DFT results

AsTa [I4₁md], n-type carriers | r2SCAN + spin-orbit coupling (remark: The undoped crystal's own electrons and holes change the coefficient by 10 μV/K or more up to 10²⁰ per cm³ at 300 K, up to 10²⁰ at 600 K and up to 10²¹ at 900 K, and the second set's often at heavier doping and lower temperature too. Those values, of which some even have their sign reversed, hang on the overlap, and on giving electrons and holes the same relaxation time. r2SCAN can close a real gap. HSE06 gives these bands no gap) | highest power factor over relaxation time (with a coefficient of at least 100 microvolt per K, 300 K): 42 ×10¹⁰ W/(m K² s)